DFT results

Task: estimate the a thermal average over PBEsol's bands (fitted to HSE06's, with spin-orbit coupling) result for chalcopyrite ZnGeP2 (I-42d).
Answer: electrons' conductivity mass 0.38 mₑ

Task: estimate the a thermal average over PBEsol's bands (fitted to HSE06's) result for MgHfN2 (I41/amd).
Answer: electrons' conductivity mass 0.28 mₑ